First-principles data

interstitial C at the Σ3 (111)[1-10] symmetric tilt grain boundary in bcc Mo, one C atom per 0.17 nm² of boundary, pulled along its normal at 0 K with the lateral lattice held, 30-site bicrystal 4.5 Å across at its narrowest with boundaries 14 Å apart, strain counted from the clean bicrystal's length; r2SCAN; distance between the C-Mo neighbours that the load stretches most (at 0% strain): 2.12 Å; max. cavity radius r_max (to nearest nucleus, ε = 0%): 2.0 Å